DFT results

* InGe2NbO8 (space group I-4m2): r²SCAN ⟨V$_{Bader}$⟩(In) 10.5 Å^3, ⟨V$_{Bader}$⟩(Ge) 8.0 Å^3, ⟨V$_{Bader}$⟩(Nb) 8.8 Å^3, ⟨V$_{Bader}$⟩(O) 12.7 Å^3
* ordered Ba$_{0.75}$Ca$_{0.25}$ (space group Fm$\bar{3}$m, No. 225): r²SCAN ⟨V$_{Bader}$⟩(Ba) 52.6 Å^3, ⟨V$_{Bader}$⟩(Ca) 78.0 Å^3
* YCuHfS4 (space group Imma): r²SCAN ΔH$_f$ -1.68 eV per atom
* FeIrAs$_4$ (space group P2/m, No. 10): r²SCAN bulk modulus 147 GPa
* BaCo2Ga6Al3 (space group P6/mmm): r²SCAN barium electric field gradient (V$_{zz}$) 1.14 ×10²¹ V/m², asymmetry parameter of the electric field gradient at Ba 0.00, magnitude of C$_Q$(Ba) 6.48 MHz, highest NQR transition frequency for Ba 3.24 MHz, cobalt electric field gradient (V$_{zz}$) -1.67 ×10²¹ V/m², asymmetry parameter of the electric field gradient at Co 0.00
* GdPd$_2$Si (space group Pnma, No. 62): r²SCAN Bader partial charge averaged over Gd sites 1.62 e, Bader partial charge averaged over Pd sites -0.83 e, Bader partial charge averaged over Si sites 0.04 e
* orthorhombic antiperovskite Sr$_3$SiO: r2SCAN+rVV10 silicon electric field gradient (V$_{zz}$) 1.00 ×10²¹ V/m², asymmetry parameter of the electric field gradient at Si 0.99, oxygen electric field gradient (V$_{zz}$) 0.156 ×10²¹ V/m², asymmetry parameter of the electric field gradient at O 0.44, magnitude of C$_Q$(O) 0.096 MHz, highest NQR transition frequency for O 0.028 MHz
* Ti$_2$Pd$_3$Cu$_2$ (space group C2/m, No. 12): r²SCAN plasma frequency 2.85 eV, rms electron group velocity at E$_F$ 2.84 ×10⁵ m/s, bulk resistivity × electron mean free path 19.7 ×10⁻¹⁶ Ω m², minimum unscreened plasma frequency 2.36 eV, maximum plasma frequency 3.22 eV, ρλ product along the best axis 15.5 ×10⁻¹⁶ Ω m²